With r²SCAN, we obtain for B in place of Ge or Si at the interface of Ge on Si0.25Ge0.75(001) (1.59×10¹⁴ per cm²) (remark: the alloy is an ordered stand-in) an energy at the substitutional site in the second Ge atomic layer relative to the main interface site of 0.00 eV and a relative energy E_rel on an interior Ge lattice site (main interface site taken as zero) of -0.02 eV.
Calculations on substitutional Si on the Ge site at the GeO2/Ge(111) interface (1.79×10¹⁴ per cm²) with r²SCAN (remark: energies inside the oxide are probably several eV too high; an idealized interface; this method failed its lab check) yield a relative energy E_rel on an interior Ge lattice site (main interface site taken as zero) of 3.75 eV, a substitutional dopant energy in the sixth germanium atomic layer from the interface, referenced to the primary interface site of 3.74 eV, an energy change on moving the impurity from the main interface site to a substitutional site in the third atomic layer of Ge of 3.71 eV, a total energy with the impurity replacing Ge in the first atomic layer of Ge minus that with it at the main interface site of 2.84 eV, a site preference energy for Ge substitution in the interface, measured from the main interface site of 0.00 eV and a ΔE (substituting for Ge in bulk GeO2, relative to the main interface site) of 0.02 eV.
Calculations on C in place of Si at the interface of NiSi2(111) on Si(111), type A (1.95×10¹⁴ per cm²) with r²SCAN (remark: another sort of site lies lower; a lone dopant may differ; an idealized interface; this method failed its lab check) yield a ΔE (substituting for Si in bulk NiSi2, relative to the main interface site) of 2.28 eV.
Calculations on Sb in place of Si at the interface of C54-TiSi2(010) on Si(001) (1.35×10¹⁴ per cm²) with r²SCAN (remark: the contact is strongly strained; an idealized interface; this method failed its lab check) yield a substitutional impurity energy on the Si site in bulk C54-TiSi2, relative to the main interface site of 0.49 eV.
Calculations on Sn replacing Ga or In at the interface of In0.25Ga0.75As grown on GaAs(001) (1.56×10¹⁴ per cm²) with r²SCAN yield a ΔE (substituting for Ga in bulk GaAs, relative to the main interface site) of 0.09 eV, a relative energy ΔE (substituting for Ga in GaAs atomic layer 7, main interface site = 0) of 0.07 eV, a relative energy (substituting for Ga in atomic layer 3 of GaAs, vs. main interface site) of 0.02 eV, a ΔE vs. main interface site (Ga site, GaAs atomic layer 1) of 0.03 eV, a substitutional impurity energy on the indium site in the second atomic plane of In0.25Ga0.75As, referenced to the principal interface site of 0.08 eV and a substitutional impurity energy on the gallium site in the second atomic plane of In0.25Ga0.75As, referenced to the principal interface site of 0.00 eV.
Calculations on S-for-Si substitution at the abrupt interface of SiO2 with (110)-oriented Si (1.59×10¹⁴ per cm²) with r²SCAN (remark: another sort of site lies lower; energies inside the oxide are probably several eV too high; an idealized interface; this method failed its lab check) yield a relative energy E_rel on an interior Si lattice site (main interface site taken as zero) of 1.84 eV, an energy of an interstitial in bulk Si relative to the main interface site of 1.73 eV, an energy change on moving the impurity from the main interface site to a lattice site in the fifth silicon atomic layer of 1.87 eV, an energy change on moving the impurity from the main interface site to a substitutional site in the third atomic layer of Si of 1.69 eV, a total energy with the impurity replacing Si in the first atomic layer of Si minus that with it at the main interface site of 0.00 eV and a site preference energy for O substitution in the interface, measured from the main interface site of -1.19 eV.
With r²SCAN, we obtain for Ge on (001)-oriented Si0.25Ge0.75 with S occupying Ge or Si lattice sites at the interface (1.59×10¹⁴ per cm²) (remark: the alloy is an ordered stand-in) a substitutional impurity energy on the germanium site in the second atomic plane of Si0.25Ge0.75, referenced to the principal interface site of 0.00 eV, a ΔE vs. main interface site (Ge site, Si0.25Ge0.75 atomic layer 1) of 0.10 eV and a relative energy E_rel on an interior Ge lattice site (main interface site taken as zero) of 0.18 eV.
With r²SCAN, we obtain for SiO2 layer on 4H-SiC(0001) with Si replaced by La at the interface (1.74×10¹⁴ per cm²) (remark: energies inside the oxide are probably several eV too high; an idealized interface; this method failed its lab check) an energy cost of moving the impurity from the main interface site to an Si site deep inside the 4H polytype of SiC of 5.35 eV, an energy of the impurity substituting for Si in the fifth atomic layer of 4H-SiC, relative to the main interface site of 5.22 eV, a substitutional site energy on the silicon sublattice, third atomic layer of 4H-SiC, with the main interface site as zero of 4.50 eV, a site preference energy for Si substitution in the interface, measured from the main interface site of 0.00 eV and a ΔE (substituting for Si in bulk SiO2, relative to the main interface site) of 2.57 eV.
Calculations on Pd in place of Ni at the interface of NiSi0.5Ge0.5(010) on Si0.5Ge0.5(001) (1.62×10¹⁴ per cm²) with HSE (remark: an idealized interface; the same calculation in r2SCAN failed its lab check) yield a substitutional impurity energy on the nickel site in the second atomic plane of NiSi0.5Ge0.5, referenced to the principal interface site of 0.00 eV and a ΔE (substituting for Ni in bulk NiSi0.5Ge0.5, relative to the main interface site) of 0.26 eV.
With r²SCAN, we obtain for substitutional C on the Si site at the C54-TiSi2(311)/Si(111) interface (1.3×10¹⁴ per cm²) (remark: another sort of site lies lower; the contact is strongly strained; a lone dopant may differ; an idealized interface; this method failed its lab check) a relative energy E_rel on an interior Si lattice site (main interface site taken as zero) of 0.80 eV, a substitutional dopant energy in the sixth silicon atomic layer from the interface, referenced to the primary interface site of 0.73 eV, an energy change on moving the impurity from the main interface site to a substitutional site in the third atomic layer of Si of 0.29 eV, an energy at the substitutional site in the second Si atomic layer relative to the main interface site of 0.00 eV, a total energy with the impurity replacing Si in the first atomic layer of Si minus that with it at the main interface site of 0.17 eV and a substitutional impurity energy on the Si site in bulk C54-TiSi2, relative to the main interface site of 2.02 eV.
With HSE, we obtain for N substituting for Si at the NiSi(101)/Si(111) interface (1.95×10¹⁴ per cm²) (remark: another sort of site lies lower; an idealized interface; the same calculation in r2SCAN failed its lab check) a relative energy E_rel on an interior Si lattice site (main interface site taken as zero) of 2.33 eV, a ΔE vs. main interface site (Si site, NiSi atomic layer 1) of 0.00 eV and a ΔE (substituting for Si in bulk NiSi, relative to the main interface site) of 4.41 eV.
With r²SCAN, we obtain for a substitutional C impurity (Ge or Si site) at the Si0.75Ge0.25-on-Si(110) interface (1.19×10¹⁴ per cm²) (remark: the alloy is an ordered stand-in) a relative energy E_rel on an interior Si lattice site (main interface site taken as zero) of 0.07 eV, an energy change on moving the impurity from the main interface site to a lattice site in the fifth silicon atomic layer of 0.06 eV, an energy change on moving the impurity from the main interface site to a substitutional site in the third atomic layer of Si of 0.04 eV, an energy at the substitutional site in the second Si atomic layer relative to the main interface site of 0.01 eV, a total energy with the impurity replacing Si in the first atomic layer of Si minus that with it at the main interface site of 0.00 eV and a ΔE vs. main interface site (Si site, Si0.75Ge0.25 atomic layer 1) of 0.01 eV.
Calculations on Al substituting for Si at the NiSi(100)/Si(111) interface (1.3×10¹⁴ per cm²) with HSE (remark: the contact is strongly strained; an idealized interface; the same calculation in r2SCAN failed its lab check) yield a relative energy E_rel on an interior Si lattice site (main interface site taken as zero) of 1.79 eV, an energy change on moving the impurity from the main interface site to a substitutional site in the third atomic layer of Si of 0.99 eV, a substitutional impurity energy on the silicon site in the second atomic plane of NiSi, referenced to the principal interface site of 0.00 eV, a relative energy (substituting for Si in atomic layer 3 of NiSi, vs. main interface site) of 0.12 eV and a ΔE (substituting for Si in bulk NiSi, relative to the main interface site) of 0.44 eV.
Calculations on C in place of Si at the interface of ZrSi2(010) on Si(001) (1.69×10¹⁴ per cm²) with r²SCAN (remark: another sort of site lies lower; the contact is strongly strained; a lone dopant may differ; an idealized interface; this method failed its lab check) yield a relative energy E_rel on an interior Si lattice site (main interface site taken as zero) of 0.25 eV, a ΔE (substituting for Si in Si atomic layer 7, with respect to the main interfacial site) of 0.26 eV, an energy change on moving the impurity from the main interface site to a substitutional site in the third atomic layer of Si of 0.28 eV, an energy at the substitutional site in the second Si atomic layer relative to the main interface site of 0.50 eV, a total energy with the impurity replacing Si in the first atomic layer of Si minus that with it at the main interface site of 0.00 eV and a relative energy of the interface interstitial (main interface site as zero) of -0.19 eV.
Calculations on Sb substituting for Si at the ZrSi2(010)/Si(001) interface (1.69×10¹⁴ per cm²) with r²SCAN (remark: the contact is strongly strained; an idealized interface; this method failed its lab check) yield a relative energy E_rel on an interior Si lattice site (main interface site taken as zero) of 0.63 eV, a ΔE (substituting for Si in Si atomic layer 7, with respect to the main interfacial site) of 0.60 eV, an energy change on moving the impurity from the main interface site to a substitutional site in the third atomic layer of Si of 0.40 eV, an energy at the substitutional site in the second Si atomic layer relative to the main interface site of 0.36 eV, a total energy with the impurity replacing Si in the first atomic layer of Si minus that with it at the main interface site of 0.48 eV and a substitutional impurity energy on the silicon site in the second atomic plane of ZrSi2, referenced to the principal interface site of 0.00 eV.
With HSE, we obtain for Ge_Ga substitutional defect at the interface between Pt(311) and GaN(10-10) (2.02×10¹⁴ per cm²) (remark: a lone dopant may differ; an idealized interface; the same calculation in r2SCAN failed its lab check on Si and Ge) a ΔE (substituting for Ga in bulk GaN, relative to the main interface site) of 1.92 eV, a relative energy (substituting for Ga in atomic layer 3 of GaN, vs. main interface site) of 0.45 eV, a substitutional impurity energy on the gallium site in the second atomic plane of GaN, referenced to the principal interface site of 0.09 eV and a ΔE vs. main interface site (Ga site, GaN atomic layer 1) of 0.00 eV.
Calculations on interstitial chlorine segregated at the NiSi(212)/Si(001) interface (1.69×10¹⁴ per cm²) with HSE (remark: another sort of site lies lower; the contact is strongly strained; an idealized interface; the same calculation in r2SCAN failed its lab check) yield an energy of an interstitial in bulk Si relative to the main interface site of 2.14 eV, a relative energy of the interface interstitial (main interface site as zero) of 0.00 eV and a ΔE (interstitial in NiSi interior minus main interface site) of 4.22 eV.
Calculations on Ge substituting for Si at the Ti5Si3(10-11)/Si(001) interface (1.69×10¹⁴ per cm²) with HSE (remark: the contact is strongly strained; an idealized interface; the same calculation in r2SCAN failed its lab check) yield a relative energy E_rel on an interior Si lattice site (main interface site taken as zero) of 0.04 eV, an energy change on moving the impurity from the main interface site to a substitutional site in the third atomic layer of Si of 0.00 eV, an energy at the substitutional site in the second Si atomic layer relative to the main interface site of 0.04 eV and a ΔE (substituting for Si in bulk Ti5Si3, relative to the main interface site) of 0.20 eV.
Calculations on Sb substituting for Si at the Ti5Si3(10-11)/Si(001) interface (1.69×10¹⁴ per cm²) with r²SCAN (remark: the contact is strongly strained; an idealized interface; this method failed its lab check) yield a relative energy E_rel on an interior Si lattice site (main interface site taken as zero) of 0.64 eV, a ΔE (substituting for Si in Si atomic layer 7, with respect to the main interfacial site) of 0.58 eV, an energy change on moving the impurity from the main interface site to a substitutional site in the third atomic layer of Si of 0.05 eV, an energy at the substitutional site in the second Si atomic layer relative to the main interface site of 0.17 eV, a total energy with the impurity replacing Si in the first atomic layer of Si minus that with it at the main interface site of 0.00 eV and a substitutional impurity energy on the silicon site in the second atomic plane of Ti5Si3, referenced to the principal interface site of 0.16 eV.
Calculations on C in place of Si at the interface of ScSi(010) on Si(001) (1.69×10¹⁴ per cm²) with r²SCAN (remark: another sort of site lies lower; a lone dopant may differ; an idealized interface; this method failed its lab check) yield a relative energy E_rel on an interior Si lattice site (main interface site taken as zero) of 0.57 eV, a ΔE (substituting for Si in Si atomic layer 7, with respect to the main interfacial site) of 0.54 eV, an energy change on moving the impurity from the main interface site to a substitutional site in the third atomic layer of Si of 0.47 eV, an energy at the substitutional site in the second Si atomic layer relative to the main interface site of 0.62 eV, a total energy with the impurity replacing Si in the first atomic layer of Si minus that with it at the main interface site of 0.00 eV and a relative energy of the interface interstitial (main interface site as zero) of -0.49 eV.
With r²SCAN, we obtain for Ge substituting for Si at the TiSi(001)/Si(111) interface (1.95×10¹⁴ per cm²) (remark: the contact is strongly strained; an idealized interface; this method failed its lab check) a ΔE (substituting for Si in bulk TiSi, relative to the main interface site) of 0.31 eV.
With r²SCAN, we obtain for Sn_(Ge,Si) at the Ti5Si3(0001)/Si0.5Ge0.5(111) interface (1.88×10¹⁴ per cm²) (remark: another sort of site lies lower; the contact is strongly strained; an idealized interface; this method failed its lab check) a ΔE (substituting for Ge in bulk Si0.5Ge0.5, relative to the main interface site) of 0.71 eV, a ΔE (substituting for Si in bulk Si0.5Ge0.5, relative to the main interface site) of 0.70 eV, an E(Si site, 6th atomic layer of Si0.5Ge0.5) − E(main interface site) of 0.65 eV, a relative energy (substituting for Si in atomic layer 3 of Si0.5Ge0.5, vs. main interface site) of 0.46 eV, a substitutional impurity energy on the silicon site in the second atomic plane of Si0.5Ge0.5, referenced to the principal interface site of 0.00 eV and a substitutional impurity energy on the germanium site in the second atomic plane of Si0.5Ge0.5, referenced to the principal interface site of 0.25 eV.
Calculations on Mn replacing Al or Ga at the interface of Al0.25Ga0.75As grown on GaAs(001) (1.56×10¹⁴ per cm²) with r²SCAN yield a ΔE (substituting for Ga in bulk Al0.25Ga0.75As, relative to the main interface site) of 0.02 eV and a ΔE (substituting for Al in bulk Al0.25Ga0.75As, relative to the main interface site) of 0.02 eV.
With r²SCAN, we obtain for Sc_Ni at the NiSi2(001)/Si(001) interface (1.69×10¹⁴ per cm²) (remark: another sort of site lies lower; a lone dopant may differ; an idealized interface; this method failed its lab check) an energy of an interstitial in bulk Si relative to the main interface site of 1.79 eV, a site preference energy for Ni substitution in the interface, measured from the main interface site of 0.00 eV, a relative energy of the interface interstitial (main interface site as zero) of -0.86 eV, a ΔE vs. main interface site (Ni site, NiSi2 atomic layer 1) of 1.04 eV, a substitutional impurity energy on the silicon site in the second atomic plane of NiSi2, referenced to the principal interface site of -0.79 eV and a ΔE (substituting for Ni in bulk NiSi2, relative to the main interface site) of 2.18 eV.
Calculations on interfacial Ni occupying the Ti site in the C54-TiSi2(010)/Si(001) contact (1.35×10¹⁴ per cm²) with r²SCAN (remark: another sort of site lies lower; the contact is strongly strained; an idealized interface; this method failed its lab check) yield an interstitial site energy in the bulk-like region of C54-TiSi2 with respect to the main interface site of 0.40 eV.
Calculations on W_Ni at the NiSi(001)/Si(001) interface (1.12×10¹⁴ per cm²) with r²SCAN (remark: the contact is strongly strained; a lone dopant may differ; an idealized interface; this method failed its lab check) yield an energy of an interstitial in bulk Si relative to the main interface site of 4.03 eV, a relative energy (substituting for Ni in atomic layer 3 of NiSi, vs. main interface site) of 0.00 eV, a relative energy for Ni-site substitution in the fourth NiSi atomic layer (main interface site = 0) of 0.86 eV and a ΔE (substituting for Ni in bulk NiSi, relative to the main interface site) of 1.59 eV.
Calculations on Sn replacing Ga or In at the interface of In0.5Ga0.5As grown on InP(001) (1.43×10¹⁴ per cm²) with r²SCAN yield a ΔE (substituting for In in bulk In0.5Ga0.5As, relative to the main interface site) of -0.03 eV and a ΔE (substituting for Ga in bulk In0.5Ga0.5As, relative to the main interface site) of -0.04 eV.
Calculations on Sb substituting for Si at the MoSi2(001)/Si(110) interface (1.59×10¹⁴ per cm²) with r²SCAN (remark: the contact is strongly strained; an idealized interface; this method failed its lab check) yield a relative energy E_rel on an interior Si lattice site (main interface site taken as zero) of 0.97 eV, an energy change on moving the impurity from the main interface site to a lattice site in the fifth silicon atomic layer of 0.76 eV, an energy at the substitutional site in the second Si atomic layer relative to the main interface site of 0.14 eV, a total energy with the impurity replacing Si in the first atomic layer of Si minus that with it at the main interface site of 0.00 eV, a ΔE vs. main interface site (Si site, MoSi2 atomic layer 1) of 0.31 eV and a ΔE (substituting for Si in bulk MoSi2, relative to the main interface site) of 1.79 eV.
Calculations on Sb_Si at the graded SiO2/Si(111) interface (1.95×10¹⁴ per cm²) with r²SCAN (remark: a nearly equal site gives another shift; energies inside the oxide are probably several eV too high; an idealized interface; this method failed its lab check) yield a ΔE (substituting for O in bulk SiO2, relative to the main interface site) of 0.59 eV.
Calculations on a substitutional Al impurity (Ge or Si site) at the Si0.75Ge0.25-on-Si(001) interface (1.69×10¹⁴ per cm²) with HSE (remark: the alloy is an ordered stand-in) yield a relative energy E_rel on an interior Si lattice site (main interface site taken as zero) of 0.19 eV, a ΔE vs. main interface site (Si site, Si0.75Ge0.25 atomic layer 1) of 0.05 eV, a substitutional impurity energy on the silicon site in the second atomic plane of Si0.75Ge0.25, referenced to the principal interface site of 0.00 eV and a ΔE (substituting for Si in bulk Si0.75Ge0.25, relative to the main interface site) of -0.04 eV.
Calculations on Sb_(Ge,Si) at the NiSi0.5Ge0.5(010)/Si0.5Ge0.5(001) interface (1.62×10¹⁴ per cm²) with r²SCAN (remark: an idealized interface; this method failed its lab check) yield a ΔE vs. main interface site (Si site, Si0.5Ge0.5 atomic layer 1) of 0.23 eV, a ΔE vs. main interface site (Ge site, Si0.5Ge0.5 atomic layer 1) of 0.00 eV and a ΔE (substituting for Ge in bulk NiSi0.5Ge0.5, relative to the main interface site) of 0.55 eV.
Calculations on S replacing As or P at the interface of In0.5Ga0.5As grown on InP(001) (1.43×10¹⁴ per cm²) with HSE yield a ΔE (substituting for P in bulk InP, relative to the main interface site) of 0.04 eV, a relative energy for P-site substitution in the fourth InP atomic layer (main interface site = 0) of 0.03 eV, a substitutional impurity energy on the phosphorus site in the second atomic plane of InP, referenced to the principal interface site of 0.00 eV and a ΔE (substituting for As in bulk In0.5Ga0.5As, relative to the main interface site) of 0.06 eV.